Calculated properties

AgPd₅P in P4/mmm, No. 123 by r²SCAN+rVV10 => theoretical density 10.55 g/cm3, formation energy ΔE_cp relative to the most competing phases 2 meV atom⁻¹, cohesive energy per atom 4.45 eV atom⁻¹, DOS at E_F 0.38 per eV per atom
Ba₂NCl in R3̄m, No. 166 by r²SCAN+rVV10 => theoretical density 4.93 g/cm3, formation energy ΔE_cp relative to the most competing phases -54 meV atom⁻¹, cohesive energy per atom 4.30 eV atom⁻¹
Ga2OSe2 in Cm by r²SCAN+rVV10 => theoretical density 4.73 g/cm3, formation energy ΔE_cp relative to the most competing phases 118 meV atom⁻¹, cohesive energy per atom 3.92 eV atom⁻¹
Ti2TcB2 in Immm by r2SCAN meta-GGA => theoretical density 6.32 g/cm3, formation energy ΔE_cp relative to the most competing phases 119 meV atom⁻¹, cohesive energy per atom 6.40 eV atom⁻¹, DOS at E_F 0.48 per eV per atom
BiClF₂ in R3m, No. 160 by vdW-DF-cx => theoretical density 6.45 g/cm3, formation energy ΔE_cp relative to the most competing phases 46 meV atom⁻¹
DyWB4 in Pbam by r2SCAN meta-GGA => theoretical density 10.21 g/cm3, formation energy ΔE_cp relative to the most competing phases -47 meV atom⁻¹
Ca2SnI6 in R-3 by r²SCAN+rVV10 => theoretical density 4.38 g/cm3, formation energy ΔE_cp relative to the most competing phases -1 meV atom⁻¹, cohesive energy per atom 3.25 eV atom⁻¹
lead bromochloride (PbBrCl) in R3̄m, No. 166 by r2SCAN meta-GGA => theoretical density 5.72 g/cm3
CrRbSe₂ in R3̄m, No. 166 by r²SCAN+rVV10 => theoretical density 5.03 g/cm3, formation energy ΔE_cp relative to the most competing phases -38 meV atom⁻¹, cohesive energy per atom 3.60 eV atom⁻¹
PbGe5Te6 in Cm by r²SCAN+rVV10 => theoretical density 6.45 g/cm3, formation energy ΔE_cp relative to the most competing phases 40 meV atom⁻¹, cohesive energy per atom 3.30 eV atom⁻¹
anatase-type ZrO2 in I41/amd by r2SCAN meta-GGA => theoretical density 4.76 g/cm3, formation energy ΔE_cp relative to the most competing phases 48 meV atom⁻¹ [measured: ZrO2 (baddeleyite, P21/c): density = 5.69 g/cm³ (specific gravity of pigment)]
Sn₅Ca₂Sb in P4/mmm, No. 123 by r2SCAN meta-GGA => theoretical density 6.16 g/cm3, formation energy ΔE_cp relative to the most competing phases 122 meV atom⁻¹, cohesive energy per atom 3.24 eV atom⁻¹, DOS at E_F 0.46 per eV per atom